Crystal, Space group, Theory, Remark, Mixing energy relative to Mg2SSe and Zn2SSe in the I-42d structure [meV/atom]
Mg3S2Se2Zn, No. 5, HSE06, doubtful: it includes the strain energy of another functional's geometry, 6.339